DFT results

SrO-terminated tetragonal SrTiO3(001), initially clean, with 9.9 HBr nm⁻² adsorbed, reaction HBr(g) → HBr(surface, split or whole), simulation cell with a 1.21 nm² cross-section parallel to the surface | RPBE//r2SCAN+rVV10 (remark: not checked against measurements; a lower structure may exist; a rebuilt layer, which a real surface needn't reach) | integral reaction energy at this coverage, averaged from zero coverage -1.43 eV | average reaction energy from 7.4 per nm² to this coverage -0.97 eV
HfSiO4 (space group I41/amd), Ti on Hf's site next to Y on Hf's site, charge -1, atom: Y with 8 O at 2.22 to 2.41 Å, part of the defect | HSE06 ΔSCF on r2SCAN geometries (remark: such values missed their lab check, which had only other elements) | Y 3d binding energy minus that of yttrium substituting for hafnium in charge state -1 0.05 eV
reactant complex of the gas-phase oxidative addition Cu(hfac) + N2H4 → Cu(hfac)(NH2)2, singlet; hfac: hexafluoroacetylacetonate | r2SCAN-D4//ωB97X-D3(BJ) (remark: not checked against measurements) | enthalpy change from the free reactants at 298 K -153.8 kJ/mol
Rh(111) (clean surface), ordered monolayer of the carboxylic acid C7H6O2 (R-COOH → RCOO* + ½ H2, R = phenyl), molecules packed at 4.6 per nm², 2 to a cell | rev-vdW-DF2 (remark: not checked against measurements) | average reaction energy per adsorbate (uncoated surface and gas as reference, negative = favourable) -1.18 eV | areal reaction energy ΔE/A (uncoated surface and gas as reference, ΔE < 0 favorable) -5.4 eV/nm² | work function of the bare surface 5.46 eV
non-crystalline In–Ga–Zn oxide with [In]:[Ga]:[Zn] = 2:3:1, Ga atom (neighbours O at 1.82, 1.89 and 1.91 Å; H at 1.57 Å; nearest metal In at 2.96 Å; 1.57 Å from the defect) at an O vacancy holding one H (charge -1; as H on metal; the missing O was bonded to 2 In, 1 Ga and 1 Zn; nearest metals In at 2.1 Å, Zn at 2.1 Å, Ga at 2.3 Å, In at 2.9 Å and Ga at 3.4 Å) | LAK ΔSCF on r2SCAN geometries (remark: not checked against measurements; a learned potential made the glass; it may ionize in a larger cell; metals trap two of the electrons, and in HSE06 such forms are almost never as stable as charge +1; without the cell's charged background, about 0.2 eV higher per unit of positive charge) | EB(Ga 2p) − ⟨EB(Ga 2p, defect-free film)⟩ -0.35 eV
NiSi2 (space group Fm-3m), Ti migration by the vacancy mechanism, on Ni's site, paired with a vacancy of Ni | r2SCAN meta-GGA (remark: not checked against measurements) | solute–vacancy binding enthalpy at 0 K (positive when the pair is bound) 0.58 eV
zinc-blende boron arsenide, Cr atom occupying a B lattice site (Cr_B), net spin moment: 3 μB for charge 0, 4 μB for charge -1 | r2SCAN meta-GGA (remark: the carrier changes its orbital on the way; such barriers missed their lab check, and real ones can be far lower) | ΔEb for e⁻ capture (Marcus), initial charge state 0 0.07 eV | activation barrier for capture of a hole at charge -1, Marcus model 1.40 eV
ferroelectric lithium niobate, Hf atom occupying a Nb lattice site (Hf_Nb) | HSE06 hybrid DFT (remark: spin-orbit coupling matters here, and is left out; less sure for a partly filled d or f shell; the host's gap is unsure) | E(3+/+) - E_VBM 1.18 eV | E_CBM - E(3+/+) 3.95 eV | E(+/−) - E_VBM 1.26 eV | E_CBM - E(+/−) 3.87 eV
the reaction SiH2I2* → SiHI2* + H* on Ni-terminated δ-Ni2Si(100) (axes b < a < c) precovered with 13.4 Si per nm², 1.05 nm² cell | rev-vdW-DF2 (remark: this method missed its lab check on clean surfaces' barriers; the surface itself rearranges; it binds differently on the clean surface) | change in transition-state energy from the clean surface, with both energies relative to the gas 2.23 eV
Sn-on-Zn substitutional defect near the amorphous Al2O3/amorphous InGaZn4O7 heterointerface, 2.7 Å into the amorphous InGaZn4O7 from interface 2, at a site bonded to 4 O, Fermi level at the VBM of amorphous InGaZn4O7, against grey Sn and hcp Zn | HSE06 hybrid DFT (remark: one site in one model; a hybrid's energy for a metal is a doubtful reference; not checked against measurements) | E_f (q = +2) -3.29 eV | E_f (q = +1) -0.16 eV
O vacancy near the SiO2/strained-Si0.5Ge0.5(001) interface, strain set by Si, 2.0 Å into the amorphous SiO2 from interface 1, total charge +1, reaction: among the atoms of Si-H-Si, a step that breaks Si-H and forms Si-Si and O-H | HISS (remark: one path at one site in one model; the products have a lower arrangement; not checked against measurements) | EFS − EIS 1.13 eV
an extra Be atom in amorphous Ru72B28, relaxed from the largest voids, mean over sites | r2SCAN meta-GGA (remark: not checked against measurements; a learned potential made the glass) | solution energy relative to bulk Be -0.62 eV | solution energy at the easiest hop's saddle against bulk Be 0.63 eV
CH adsorbed on Si-terminated Mo3Si(110) precovered with 11.1 C per nm², 1.35 nm² cell | rev-vdW-DF2 (remark: this method missed its lab check on clean surfaces; the surface itself rearranges; the layer rearranges into a lower form than its reference; an adsorbed state may be short-lived; may include a further rebuilding of the surface) | E_f (vs. CH4(g), H2(g)) 1.08 eV | change in E_ads with respect to the pristine surface (positive = less strongly bound) -0.21 eV
product complex of the gas-phase ligand exchange Sb(N(CH3)2)3 + BH3 → SbH(N(CH3)2)2 + BH2N(CH3)2, S = 0 | ωB97X-D3(BJ) | interatomic distance R(Sb-N) for the bond cleaved during the reaction 2.45 Å | MBO(Sb–N) for the bond broken during the reaction 0.32 | interatomic distance R(B-H) for the bond cleaved during the reaction 3.12 Å | MBO(B–H) for the bond broken during the reaction 0.00 | Sb–H distance (bond formed in the reaction) 1.70 Å | antimony-hydrogen bond order from Mayer analysis for the bond that the reaction forms 0.93
non-crystalline In–Ga–Zn oxide with [In]:[Ga]:[Zn] = 1:4:1, O atom (neighbours Ga at 1.93 Å (which has 4 O), Ga at 1.94 Å (4 O), In at 2.33 Å (5 O), In at 2.41 Å (5 O); 2.8 Å from the defect) at an O vacancy (charge +2; the missing O was bonded to 3 Ga; nearest metals Ga at 1.7 Å, Ga at 2.3 Å, Ga at 2.3 Å, Ga at 3.4 Å and Ga at 3.6 Å), 1 eV broadening applied, energy calibrant: measured ZnO peak | LAK with a full core hole on r2SCAN geometries (remark: such values missed their lab check; a learned potential made the glass) | rising-edge energy at 0.25 Mb in the O K-edge absorption spectrum 532.35 eV | O K-edge absorption centroid position in the 528–548 eV window 538.23 eV | E_peak (O K-edge XAS, peak 1 of 3) 533.7 eV | O K-edge absorption peak energy (2nd of 3 peaks) 538.0 eV | O K-edge absorption peak energy (3rd of 3 peaks) 545.4 eV
wurtzite gallium nitride (space group P63mc), complex of a B atom occupying a Ga lattice site and Be in an interstitial position (B_Ga–Be_i), charge 0, C1 but nearly Cs symmetry, local vibrational mode: the 3rd highest of 13 | r2SCAN meta-GGA | kinetic energy distribution (KED) fraction for the Be atom in the defect 0.66 | modal KE fraction (N neighbour, 1.43 Å from defect B) 0.21 | modal KE fraction (N neighbour, 1.65 Å from defect Be) 0.06 | kinetic energy distribution (KED) fraction for the B atom in the defect 0.03 | angle between the c axis and the displacement of the defect Be atom 85 degrees